First-principles data

a-Ga2O3, O atom (neighbours Ga at 1.84 Å (which has 4 O), Ga at 1.85 Å (4 O), Ga at 2.11 Å (6 O); 3.77 Å from the defect) at an O vacancy (charge +2; the missing O was bonded to 3 Ga; nearest metals Ga at 1.6 Å, Ga at 2.5 Å, Ga at 2.7 Å, Ga at 3.2 Å and Ga at 3.3 Å) / LAK ΔSCF on r2SCAN geometries (remark: not checked against measurements; a learned potential made the glass; without the cell's charged background, about 0.2 eV higher per unit of positive charge) / core-level O 1s binding-energy shift (relative to its element's mean in the defect-free film) 0.08 eV
amorphous In-Ga-Zn oxide (In:Ga:Zn = 2:1:2), O atom (neighbours Zn at 2.01 Å (which has 4 O), In at 2.03 Å (4 O), In at 2.10 Å (5 O)), defect-free, quenched sample 6 / HSE06 ΔSCF on r2SCAN geometries (remark: not checked against measurements; a learned potential made the glass) / core-level O 1s binding-energy shift (relative to its element's mean in the defect-free film) -0.47 eV
clean W(110), O atom (bonded to O, and to W of the surface) of intact adsorbed O2, coverage 0.88 × 10¹⁴ cm⁻² / r2SCAN ΔSCF on r2SCAN+rVV10 geometries (remark: not checked against measurements; at best metastable, as a reacted form is lower) / core-level O 1s binding-energy shift (relative to O bonded to 2 H in gaseous H2O, after adding the adsorbate-free surface's work function) -2.55 eV / initial-state part of the O 1s shift (relative to O bonded to 2 H in gaseous H2O, after adding the adsorbate-free surface's work function) 3.86 eV / final-state (screening) part of the O 1s shift (relative to O bonded to 2 H in gaseous H2O, after adding the adsorbate-free surface's work function) -6.41 eV
bare β-Si3N4 (0001) surface, O atom (bonded to H and O, and to Si of the surface) of intact adsorbed H2O2, coverage 0.67 × 10¹⁴ cm⁻² / HSE06 ΔSCF on r2SCAN+rVV10 geometries (remark: not checked against measurements; the surface is metastable, as it has a lower form; at best metastable, as a reacted form is lower; less sure, as electrons probably drifted into a level that the hole pulls down) / core-level O 1s binding-energy shift (relative to O bonded to H and O in gaseous H2O2) 0.42 eV
TiN(001)/a-Ta2O5/TiN(001) (+5.2 O/nm²), O atom (bonded to 1 H at 0.97 Å, 1 Ti at 2.06 Å and 1 Ta at 2.13 Å; bonded to the added H; 2.0 Å into the amorphous Ta2O5 from the electrode's outer plane) at interstitial H (2.4 Å into the amorphous Ta2O5 from the electrode's outer plane) in a stack / PBEsol ΔSCF on r2SCAN geometries (remark: atoms' shifts narrowly missed their lab check; one small model of the interface) / core-level O 1s binding-energy shift (relative to the same atom without the defect) 1.66 eV / initial-state part of the O 1s shift (relative to the same atom without the defect) 0.58 eV / final-state (screening) part of the O 1s shift (relative to the same atom without the defect) 1.08 eV
amorphous In-Ga oxide (In:Ga = 1:1), hydroxyl's O at interstitial H (charge +1) / LAK ΔSCF on r2SCAN geometries (remark: a learned potential made the glass; without the cell's charged background, about 0.2 eV higher per unit of positive charge; some sites include a lasting rearrangement of the glass) / core-level O 1s binding-energy shift (relative to its element's mean in the defect-free film, mean over the 9 sites where it's bonded to 1 In and 1 Ga) 1.37 eV
SiO2 on the polar faces of GaN, O atom (bonded to 2 Si at 1.63 Å with an angle of 139°; 2.1 Å from the defect's centre; 4.7 Å into the amorphous SiO2 from the interface at the N face (000-1) of GaN) at an O vacancy (charge 0; 4.1 Å into the amorphous SiO2 from the interface at the N face (000-1) of GaN) in a stack / PBEsol ΔSCF on HSE06 geometries (remark: atoms' shifts narrowly missed their lab check; one small model of the interface) / core-level O 1s binding-energy shift (relative to the same atom without the defect) -0.17 eV / initial-state part of the O 1s shift (relative to the same atom without the defect) 0.09 eV / final-state (screening) part of the O 1s shift (relative to the same atom without the defect) -0.26 eV
amorphous HfO2 film on amorphous InGa3Zn2O8, O atom (bonded to 2 Ga at 1.96 to 1.99 Å, 1 In at 2.07 Å and 1 Zn at 2.15 Å; 4.0 Å from the defect's centre; 2.6 Å into the amorphous InGa3Zn2O8 from the interface) at an O vacancy with 2 N in place of 2 O beside it (charge 0; 0.2 Å into the amorphous InGa3Zn2O8 from the interface) in a stack / r2SCAN ΔSCF on HSE06 geometries (remark: atoms' shifts narrowly missed their lab check; one small model of the interface; includes a wider rearrangement of the stack; atoms move off their sites) / core-level O 1s binding-energy shift (relative to the mean line inside the amorphous InGa3Zn2O8 without the defect) 0.06 eV
Hf0.5Zr0.5O2-on-SiO2 dielectric stack on the (001) surface of silicon, O atom (bonded to 2 Si at 1.67 Å with an angle of 164°; 2.7 Å from the defect's centre; 2.8 Å into the amorphous SiO2 from the Si/SiO2 interface at the channel's lower face) at interstitial H (charge +1; 2.8 Å into the amorphous SiO2 from the SiO2/Hf0.5Zr0.5O2 interface nearest the channel's lower face) in a stack / r2SCAN ΔSCF on HSE06 geometries (remark: atoms' shifts narrowly missed their lab check; one small model of the interface) / core-level O 1s binding-energy shift (relative to the same atom without the defect) 0.39 eV
amorphous InZnO_x (In/Zn = 5/1), hydroxyl's O at interstitial H (charge -1; with two electrons trapped on metals) / HSE06 ΔSCF on r2SCAN geometries (remark: a learned potential made the glass; without the cell's charged background, about 0.2 eV higher per unit of positive charge; most sites may ionize in a larger cell; some sites aren't minima in HSE06; most sites include a lasting rearrangement of the glass; most sites are probably less stable than at charge +1) / core-level O 1s binding-energy shift (relative to its element's mean in the defect-free film, mean over 29 sites) 1.10 eV / core-level O 1s binding-energy shift (relative to its element's mean in the defect-free film, lowest of 29 sites) 0.21 eV / core-level O 1s binding-energy shift (relative to its element's mean in the defect-free film, highest of 29 sites) 2.04 eV / core-level O 1s binding-energy shift (relative to its element's mean in the defect-free film, mean over the 7 sites where it's bonded to 2 In and 1 Zn) 1.07 eV / core-level O 1s binding-energy shift (relative to its element's mean in the defect-free film, mean over the 12 sites where it's bonded to 3 In) 1.34 eV / core-level O 1s binding-energy shift (relative to its element's mean in the defect-free film, mean over the 4 sites where it's bonded to 1 In and 1 Zn) 0.93 eV
pristine anatase TiO2(101), O atom (bonded to O and 2 Ti of the surface) of adsorbed atomic O, coverage 0.86 × 10¹⁴ cm⁻² / HSE06 ΔSCF on r2SCAN+rVV10 geometries (remark: not checked against measurements) / core-level O 1s binding-energy shift (relative to O bonded to 2 H in gaseous H2O) -1.75 eV
amorphous GaZnO_x (Ga/Zn = 1/2), O atom (neighbours Ga at 1.84 Å (which has 4 O), Zn at 1.89 Å (4 O), Ga at 1.90 Å (4 O); 2.04 Å from the defect) at an O vacancy (charge +2; the missing O was bonded to 1 Ga and 2 Zn; nearest metals Zn at 1.9 Å, Ga at 2.2 Å, Zn at 2.6 Å, Ga at 3.2 Å and Ga at 3.9 Å) / r2SCAN ΔSCF (remark: not checked against measurements; a learned potential made the glass; includes a lasting rearrangement of the glass; without the cell's charged background, about 0.2 eV higher per unit of positive charge) / core-level O 1s binding-energy shift (relative to its element's mean in the defect-free film) 1.18 eV
amorphous InZnO_x (In/Zn = 1/2), O atom (of a hydroxyl; neighbours In at 2.10 Å (which has 6 O), Zn at 2.11 Å (4 O), Zn at 2.43 Å (5 O); H at 0.968 Å; 0.97 Å from the defect) at interstitial H (charge +1; as a hydroxyl; nearest metals Zn at 2.5 Å, In at 2.6 Å, Zn at 2.6 Å, Zn at 2.6 Å and In at 3.0 Å) / r2SCAN ΔSCF (remark: a learned potential made the glass; includes a lasting rearrangement of the glass; without the cell's charged background, about 0.2 eV higher per unit of positive charge) / core-level O 1s binding-energy shift (relative to its element's mean in the defect-free film) 1.37 eV
In-Ga-Zn oxide (amorphous, 2:1:1 metal atomic ratio), random atom, pristine / r2SCAN ΔSCF (remark: not checked against measurements; a learned potential made the glass) / core-level O 1s binding-energy shift (relative to its element's mean in the defect-free film, mean over the 7 sites where it's bonded to 3 In and 1 Ga) 0.16 eV / core-level O 1s binding-energy shift (relative to its element's mean in the defect-free film, mean over the 7 sites where it's bonded to 4 In) -0.20 eV / core-level O 1s binding-energy shift (relative to its element's mean in the defect-free film, mean over the 4 sites where it's bonded to 1 In, 2 Ga and 1 Zn) 0.59 eV
amorphous Al2O3 film on amorphous InGaZnO4, O atom (bonded to 3 Al at 1.77 to 1.95 Å; 2.9 Å from the defect's centre; 2.7 Å into the amorphous Al2O3 from the interface) at an O vacancy with added S (charge 0; 5.3 Å into the amorphous Al2O3 from the interface) in a stack / HSE06 ΔSCF (remark: atoms' shifts narrowly missed their lab check; one small model of the interface) / core-level O 1s binding-energy shift (relative to the same atom without the defect) -0.23 eV
(101) surface of α-cristobalite SiO2 bearing 2.4 trimethylsiloxy and 2.4 OH groups per square nanometer, O atom (in a molecule with no bond to the surface; bonded to H and C; donating an H bond to O) of intact adsorbed EtCOOH, coverage 0.61 × 10¹⁴ cm⁻² / HSE06 ΔSCF on r2SCAN+rVV10 geometries (remark: not checked against measurements; one of several forms of this termination; at best metastable, as a reacted form is lower) / core-level O 1s binding-energy shift (relative to O bonded to H and C in gaseous EtCOOH) -1.59 eV